O₄SiZr in No. 141, Ru at the Si position by r²SCAN with HSE06 band edges (remark: less sure for a partly filled d or f shell; the host's gap may be too narrow) → (+/2+) CTL above the VBM 1.64 eV, (+/2+) CTL below the CBM 4.81 eV, (0/+) CTL above the VBM 2.64 eV, donor ionization energy (0/+) 3.81 eV, acceptor ionization energy (-/0) 3.82 eV, (-/0) CTL below the CBM 2.62 eV
a-Ta₂O₅ (4.7 OH/nm²), Cl atom (in ClH2Si; bonded to Si; accepting an H bond from O) of reacted SiH2Cl2 (split into ClH2Si (on O) and Cl (on Ta)), adsorption density 0.79 nm⁻² by PBEsol ΔSCF on r²SCAN+rVV10 geometries (remark: its lab check passed, but had no case like this; one small patch, and a learned potential made the glass; the surface is metastable, as it has a lower form; other products may be lower) → Cl 2p3/2 binding energy (referenced to the vacuum level of the adsorbate-free surface, calibrated to one measured line) 204.70 eV
Si₃N₄ on polar Al₀.₂₅Ga₀.₇₅N surfaces, N dangling bond (backed by two Si) (charge 0; spin moment 1 μB; 3.4 Å into the amorphous Si3N4 from the interface at the N face (000-1) of Al0.25Ga0.75N; nearest its centre are N at 0.0 Å, Si at 1.7 Å and Si at 1.8 Å) in a stack by PBEsol on HSE06 geometries (remark: atoms' shifts narrowly missed their lab check; one small model of the interface) → defect-induced initial-state ΔEB(N 1s) for one atom at a distance of 0.0 Å from the defect center 0.21 eV, defect-induced initial-state ΔEB(Si 2p) for one atom at a distance of 1.7 Å from the defect center -0.15 eV, defect-induced initial-state ΔEB(Si 2p) for one atom at a distance of 1.8 Å from the defect center -0.15 eV, initial-state N 1s BE shift due to the defect for the atom with the lower of 2 distinct values 2.6 Å from its center -0.06 eV, defect-induced N 1s XPS binding energy shift in the initial-state approximation for the one atom of the higher-valued of 2 types located 2.6 Å from the center of the defect 0.36 eV, mean initial-state N 1s core-electron binding energy shift (ΔCEBE) induced by the defect on 2 atoms lying 2.7 Å from its centre 0.09 eV
free-standing (101) slab of polar orthorhombic (Pca21) Hf₀.₅Zr₀.₅O₂ with 4 cation layers, polar axis along c, alternating Hf and Zr planes, 1 OH⁻ adsorbed on the positive surface and 1 H⁺ on the negative surface per 37 Å² cell by r²SCAN on r²SCAN+rVV10 geometries (remark: not checked against measurements; the bare film is only metastable) → formation energy per pair of surface charges from the clean film and H₂O (negative when energetically favoured) -2.807 eV
InAl7N8 in Cm, interstitial K, an ordered alloy by r²SCAN with HSE06 band edges (remark: a lower state may be missing; a further charge may be stable) → most positive thermodynamically stable charge state 1 e, lowest value of q among the stable charge states 0.00 e
a-In–Ga–Zn–O with cation ratio In:Ga:Zn = 2:1:2, In atom (bonded to 6 O; 3.22 Å from the defect) at interstitial H (charge +1; as a hydroxyl; nearest metals Zn at 2.5 Å, Zn at 2.6 Å, In at 2.8 Å, In at 2.8 Å and In at 3.2 Å) by r2SCAN (remark: such values missed their lab check, which had only other elements; a learned potential made the glass; includes a lasting rearrangement of the glass; the sign means little, as η is near 1) → ¹¹⁵In NMR quadrupolar coupling parameter C_Q -270 MHz, asymmetry ηQ of the quadrupole coupling tensor 0.91
amorphous indium gallium zinc oxide (In:Ga:Zn = 3:1:1 in atomic ratio) with interstitial hydrogen, sample #8 (168 atoms), Fermi level at the CBM, relative to ½H₂ by DD-PBE0 (remark: a learned potential made the glass; the activation energy is too high, to judge by measurements) → E_f + Em (lowest formation energy, long-range migration barrier), q = +1 0.25 eV
a-In–Ga–Zn–O with cation ratio In:Ga:Zn = 4:1:1, O atom (bonded to 2 In, 1 Ga and 1 Zn; 3.16 Å from the defect) at interstitial H (charge -1; as a hydroxyl; nearest metals In at 2.4 Å, Ga at 2.5 Å, In at 2.5 Å, In at 2.6 Å and Zn at 2.7 Å) by r2SCAN (remark: such values missed their lab check; a learned potential made the glass; it may ionize in a larger cell; metals trap two of the electrons, and in HSE06 such forms are almost never as stable as charge +1; includes a lasting rearrangement of the glass) → ¹⁷O QCC (C_Q) 1.63 MHz, asymmetry ηQ of the quadrupole coupling tensor 0.10
low-cristobalite SiO₂(101) carrying 4.9 single (Q³) SiOH groups per 100 Å², reaction Sn-O-H* + ZrCl4 → Sn-O-ZrCl3* + HCl (next cycle's ligand exchange; following O-H* + SnCl4 → O-SnCl3* + HCl and then O-SnCl3* + H2O → O-SnCl2(OH)* + HCl and then O-SnCl2(OH)* + H2O → O-SnCl(OH)2* + HCl and then O-SnCl(OH)2* + H2O → O-Sn(OH)3* + HCl; the grafted Sn is bonded to one O and one OH of the surface), in-plane supercell area of 1.63 nm² by r²SCAN+rVV10 (remark: the starting surface has a lower form; so low a frequency is only rough) → TS imaginary frequency (lower bound) 38 1/cm
clean h-La₂O₃(0001) surface, band of the antisymmetric La-O stretch of O bonded to three La and Mo (mixed with the La-O stretch of O bonded to La and Mo; 2 modes per cell) at the reacting site after the step MoO2Cl2 → MoO2Cl* + Cl*, in-plane cell area of 1.2 nm² by r²SCAN+rVV10 (remark: such values missed their lab check in r2SCAN+rVV10; the product may have lower forms; less sure, as it couples to atoms that were held) → harmonic wavenumber of the lowest mode in the band 486 1/cm, harmonic wavenumber of the highest mode in the band 493 1/cm
Al_Zr point defect close to the interface of amorphous ZrO₂ on amorphous Al₂O₃, at a depth of 0.7 Å in amorphous ZrO₂ from interface 1, 7-fold coordinated by O by HSE06 (remark: one site in one model; includes a wider rearrangement of the stack; involves a charge at which the stack's own anions bond to each other; not converged with the cell's size; this method missed its lab check) → effective correlation energy U_eff at charge state 0 -1.51 eV
aqueous-phase Si–Cl bond breaking induced by the OH⁻ ion in Si(SiH₃)₃–Cl (model cluster for halogen-etched silicon), adduct-free direct pathway, 1 M etchant, 6 added explicit waters by LC-ωPBE-D3(BJ)/SMD//B3LYP-D4 (remark: this method missed its lab check; the change with temperature is unreliable; rough, as its top isn't a saddle) → log10 of the per-bond transition state theory rate in s⁻¹ at 80 °C in 1 M etchant 7.3
amorphous In-Zn oxide (In:Zn = 1:2), O atom (bonded to 1 In and 3 Zn; 3.50 Å from the defect) at an O vacancy (charge 0; the missing O was bonded to 4 Zn; nearest metals Zn at 1.6 Å, Zn at 1.7 Å, Zn at 1.8 Å, Zn at 2.4 Å and Zn at 3.4 Å) by HSE06 on r²SCAN geometries (remark: such values missed their lab check; a learned potential made the glass) → ¹⁷O QCC (C_Q) 3.38 MHz
TiBr₄ on aluminum-terminated γ-TiAl(110) with a pre-existing bromine coverage of 7.3 atoms per nm², in-plane cell area 1.37 nm² by rev-vdW-DF2 (remark: this method missed its lab check on clean surfaces; the surface itself rearranges; an adsorbed state may be short-lived; the layer has a lower arrangement that the search missed; may include a further rebuilding of the surface) → adsorption energy ΔE_ads (exothermic negative) -0.57 eV
short-circuited TaC(001)/Hf₀.₅Zr₀.₅O₂(001)/TaC(001) heterostructure with Hf₀.₅Zr₀.₅O₂ in the polar orthorhombic phase (Pca2_1), cation-ordered monodomain film of 8 cation layers, rocksalt TaC electrodes strained to the film lattice, sharp interfaces, P relative to cubic fluorite by HSE06 band edges on the r²SCAN+rVV10 line-up (remark: this method missed its lab check; the electrode is strained by up to 5.3%) → electron SBH at the interface on the tail side of the polarization vector 3.26 eV, electron barrier height for polarization directed toward the interface 1.72 eV, hole Schottky barrier height with polarization pointing away from the interface 2.53 eV, hole Schottky barrier height with polarization pointing toward the interface 4.07 eV
MoTe₂ in No. 194, (0001) cleavage, 2H stacking, split between two tellurium planes initially separated by 3.52 Å by r²SCAN+rVV10 (remark: on a k-mesh that may miss the band edges) → calculated bandgap at a rigid opening displacement of 1.05 Å 1.00 eV, calculated bandgap at a rigid opening displacement of 1.4 Å 1.01 eV, calculated bandgap at a rigid opening displacement of 1.9 Å 1.02 eV, calculated bandgap at a rigid opening displacement of 2.6 Å 1.02 eV, calculated bandgap at a rigid opening displacement of 3.6 Å 1.02 eV
non-crystalline Ga-Zn oxide of metal composition Ga:Zn = 5:1, O atom (bonded to 3 Ga; 3.31 Å from the defect) at interstitial H (charge +1; as a hydroxyl; nearest metals Ga at 2.3 Å, Ga at 2.3 Å, Ga at 2.5 Å, Ga at 3.3 Å and Ga at 3.3 Å) by r2SCAN (remark: not checked against measurements; a learned potential made the glass; without the cell's charged background, about 0.2 eV higher per unit of positive charge; with the core hole its sign may differ) → ΔEB(O 1s, initial state) with respect to the pristine-film O average -0.14 eV, defect-induced initial-state shift in the O 1s binding energy of the same atom 0.50 eV
calcium solute at the Σ9 (114)[1-10] coincidence-site-lattice symmetric tilt boundary in bcc molybdenum, 0.84 nm² per solute atom by PBEsol (remark: the same calculation in r2SCAN missed its lab check) → segregation energy at the most stable site, relative to a substitutional site in bulk Mo (negative = favorable segregation) -2.34 eV
a-In–Ga–Zn–O with cation ratio In:Ga:Zn = 3:1:2, nearest metal to an H on metal at interstitial H (charge -1) by HSE06 on r²SCAN geometries (remark: such values missed their lab check; a learned potential made the glass; some sites aren't minima in HSE06; some sites include a lasting rearrangement of the glass; most sites probably have a lower form) → mean absolute ⁶⁷Zn quadrupolar coupling constant C_Q over 13 sites where that atom is Zn 15.5 MHz, lowest absolute value of C_Q(⁶⁷Zn) across 13 Zn-occupied sites 10.6 MHz, ⁶⁷Zn NMR quadrupolar coupling magnitude abs(C_Q), highest of 13 Zn sites 25.3 MHz, 1σ scatter of absolute ⁶⁷Zn C_Q values over 13 sites occupied by Zn 4.9 MHz, size of the quadrupole coupling C_Q of ⁶⁷Zn, mean over the 6 sites where it's bonded to 3 O and 1 H 16.3 MHz, size of the quadrupole coupling C_Q of ⁶⁷Zn, mean over the 7 sites where it's bonded to 4 O and 1 H 14.8 MHz
aqueous Ge–Si oxidation reaction between H₂O₂ and the GeH₂F–SiH₃ molecular cluster model of SiGe, with 3 extra water molecules treated explicitly, 1 mol L⁻¹ etchant, oxidation via a multistep mechanism by LC-ωPBE-D3(BJ)/SMD//B3LYP-D4 (remark: this method missed its lab check; the change with temperature is unreliable; ωB97M-V's barriers for Ge and SiGe are far above those from measured etch rates) → log10 of the per-bond transition state theory rate in s⁻¹ at 80 °C in 1 M etchant -6.8
non-crystalline In-Ga oxide of metal composition In:Ga = 3:1, 20 O atoms (those within 4 Å of the defect) at an O vacancy with one H 3.6 Å away (charge -1; as H on metal; the missing O was bonded to 3 In and 1 Ga; the metals nearest to the vacant site are Ga at 1.3 Å, In at 1.7 Å, In at 2.6 Å, In at 2.6 Å and In at 3.7 Å) by r2SCAN (remark: not checked against measurements; a learned potential made the glass; metals trap two of the electrons, and in HSE06 such forms are almost never as stable as charge +1; without the cell's charged background, about 0.2 eV higher per unit of positive charge) → average initial-state O 1s core-level binding energy shift relative to the same atoms in the defect-free structure -0.05 eV
Si₂Zr in No. 63, Ni at the Si position, lowest of the nonequivalent sites, elemental-reference or zero-vacancy-energy bounds for the rich limits, equilibrium with other compounds disregarded by optB86b-vdW on r²SCAN geometries (remark: not checked against measurements) → solution energy of Ni under Zr-rich conditions, relative to bulk Ni -1.07 eV, solution energy of Ni under Si-rich conditions, relative to bulk Ni -0.07 eV
a-In–Ga–Zn–O with cation ratio In:Ga:Zn = 4:2:3, O atom (bonded to 2 In, 1 Ga and 1 Zn; 3.16 Å from the defect) at an O vacancy (charge +2; the missing O was bonded to 2 In, 1 Ga and 1 Zn; nearest metals In at 2.1 Å, Zn at 2.3 Å, Ga at 2.5 Å, In at 2.7 Å and In at 3.4 Å) by HSE06 on r²SCAN geometries (remark: such values missed their lab check; a learned potential made the glass) → ¹⁷O QCC (C_Q) 3.78 MHz
AsGa, F at the As position, charge +2, C2v symmetry, atom: the defect's F, with 2 Ga as neighbours by HSE06 at r²SCAN's lattice → Einstein frequency along the stiffest axis (all other atoms fixed, 64-site supercell, single k-point) 213 1/cm